Calculated properties

When CSi₂Sn [Pmm2] is calculated with PBE, the longest distance from C to its first shell of neighbours is 1.916 Å.
When Ni2P [P-62m] (-3.6% uniaxial strain along [0001], other dimensions held) is calculated with PBE, the density of states within about 0.2 eV of the Fermi level is 0.594 states/eV per atom and the uniaxial stress, positive in tension is -9.252 GPa.
We ran PW91 on CoRuSi₄ [P4/mmm] (at 12 GPa) and found that its density of states within about 0.2 eV of the Fermi level is 0.384 states/eV per atom.
When ordered TaGe₀.₅Si₁.₅ [Amm2] is calculated with BLYP (remark: without LO-TO splitting), the top optical phonon is 298 cm⁻¹.
We ran MACE-MPA-0 (machine-learned potential) on GeSiW [C2/m] and found that its lowest optical phonon at the zone centre (negative if imaginary) is 120.9 cm⁻¹.
When I₂OSr₂ [Cmmm] is calculated with PBE, the mean electron mass is 0.65 electron masses.
When Sc2GaAlO6 [P-6m2] is calculated with SCAN (remark: doubtful: it includes the strain energy of another functional's geometry), the energy of formation is -3.33 eV per atom.
We ran PBEsol on HfTi3N4 [Cmmm] and found that its density of states within about 0.2 eV of the Fermi level is 0.418 states/eV per atom.
We ran HSE06@PBE on trigonal Bi₂Ge₂Te₅ (-1.5% biaxial strain in (0001), no Poisson relaxation) and found that its theoretical band gap is 0.85 eV.
We ran PET-OMat-S (machine-learned potential) on FeNi₆Pt [P4/mmm] ((001) in-plane biaxial strain of -1.5%) and found that its energy relative to the unstrained cell is 4.247 meV/atom and its mean in-plane stress, positive in tension is -4.037 GPa.
When TaVO5 [I4mm] is calculated with revTPSS (remark: doubtful: it includes the strain energy of another functional's geometry), the energy of formation is -2.27 eV per atom.
We ran LDA on corundum V2O3 [R-3c] (+0.75% biaxial strain in the (0001) plane) and found that its net moment is 0.39 μB per atom.
When AsMnSbV [P3m1] (at 4 GPa) is calculated with PBEsol, the volume is 16.4 Å³ per atom.
When AsIn₄N₃ [P4̄3m] is calculated with SCAN, the volume is 18.3 Å³ per atom.
Experimentally, unstrained Na2MoO4 (Fd-3m) has an optical gap of 4.57 eV (absorption edge from [F(R)hv]^2 plot, UV-Vis diffuse reflectance). We ran PBE0@PBE on Na2MoO4 [Fd-3m] (+0.75% biaxial strain in the (111) plane) and found that its theoretical band gap is 6.89 eV.
In experiments on BP (cubic, F-43m), the density is 2.97 g/cm³ (theoretical density). We ran PBE+D3(BJ) on BP [P6₃/mmc] and found that its density is 2.262 g/cm³, its mean distance to the nearest neighbour is 1.846 Å, its lattice constant a is 3.197 Å, its lattice constant c is 6.931 Å and its shortest distance from B to another atom is 1.846 Å.